Computed values

r²SCAN run on ordered Sc0.5Ga0.5N (P3m1), Si-on-Ga substitution (Si_Ga), 1 in 9 finished: a = 3.375 Å, unit-cell edge length c = 5.245 Å, mean distance between the dopant and its 4 nearest neighbours = 1.800 Å, relative variation of the volume per atom = -0.266 %
r²SCAN run on Hf2Au3, slab model of the (110) surface, about 7 Å thick, with Hg for the outermost Au finished: WF = 4.11 eV
MS-PBEl run on MgLaYAg (110) surface (P4mm), 5.3 Å film finished: WF = 3.48 eV
HSE run on FePt2 (I4/mmm) finished: N(E) within ~0.2 eV of E_F = 0.404 states/eV per atom, near-E_F spin polarization = -36.07 %, largest atomic spin magnetic moment = 3.535 Bohr magnetons